With r2SCAN+rVV10//rev-vdW-DF2, we obtain for the reaction CHCHCHCHCH* → CHCHCH* + C2H2* on Al/Rh-terminated RhAl(110) (remark: not checked against measurements) an energy change of the surface reaction, each species adsorbed on its own of -0.12 eV.
With rev-vdW-DF2, we obtain for the reaction Zr(N(CH3)2)* → Zr(CH3NCH2)* + H* on Si-terminated ZrSi2(021) (axes c < a < b) (remark: this method puts whole depositions too far uphill) an energy change of the surface reaction, each species adsorbed on its own of 0.22 eV.
Calculations on CH$_3$CHOH* → CH$_3$CHO* + H* on Co(0001) with r2SCAN+rVV10//rev-vdW-DF2 (remark: not checked against measurements) yield an energy change of the surface reaction, each species adsorbed on its own of -0.79 eV.
With RPBE//rev-vdW-DF2, we obtain for *C$_2$H$_2$ → *CHC + *H on the Al/Ir-terminated IrAl(110) facet (remark: not checked against measurements) an energy change of the surface reaction, each species adsorbed on its own of 0.57 eV.